Computed values

yttrium gallium aluminum nitride (YGaAlN3) [Cc, #9] by PET-MAD-S 1.6 (machine-learned potential) => energy relative to the Cm order with 57% unlike pairs -2.038 meV/atom